## bilayer of BiTeBr (Te-Bi-Br from the bottom) sliding from AbC AbC to AbC BcA stacking, atomic planes listed from the bottom, A/B/C for anions and a/b/c for cations
r2SCAN+rVV10 results
remark: not checked against measurements
energy barrier for sliding out of AbC BcA stacking: 16.43 meV per unit cell
peak shear stress τ_max, sliding from the AbC AbC stacking: 271 MPa

## α-In₂Se₃-structured In₂S₃ bilayer, back to back with the fourfold sides outermost, AbBcA BaCcB → AbBcA CbAaC sliding, under -2% biaxial strain, stacking listed bottom to top, anions in uppercase
r2SCAN+rVV10 results
remark: not checked against measurements; a layer's own planes slip at some shifts, so it may keep its form only by symmetry; a change to the β form may be easier than sliding
interlayer sliding barrier: 18.19 meV per unit cell
activation energy per unit area for layer sliding: 1.462 meV Å⁻²

## antiparallel heterobilayer of CdCl₂ on HfSe₂ undergoing interlayer sliding from AbC AcB to AbC BaC, atomic planes listed from the bottom, A/B/C for anions, layers strained to share one in-plane unit cell
r2SCAN+rVV10 results
remark: not checked against measurements
sliding energy barrier from AbC AcB stacking: 16.85 meV per unit cell
ΔE_b/A for sliding out of AbC AcB stacking: 1.369 meV Å⁻²
sliding energy barrier from AbC BaC stacking: 8.99 meV per unit cell
interlayer shear strength τ_s out of AbC AcB stacking: 296 MPa

## bilayer of SnSSe (S-Sn-Se from the bottom) sliding from AbC AbC to AbC BcA stacking, atomic planes listed from the bottom, A/B/C for anions and a/b/c for cations
r2SCAN+rVV10 results
remark: not checked against measurements
energy barrier for sliding out of AbC BcA stacking: 10.02 meV per unit cell
peak shear stress τ_max, sliding from the AbC AbC stacking: 391 MPa

## R-stacked bilayer MoS₂ sliding from the AbA BcB to the AbA CaC configuration, 8 GPa out-of-plane compression, bottom-to-top site notation, anions capitalized
optB86b-vdW results
remark: not checked against measurements; this method probably binds layers somewhat too strongly
interlayer sliding barrier: 59.75 meV per unit cell
activation energy per unit area for layer sliding: 6.905 meV Å⁻²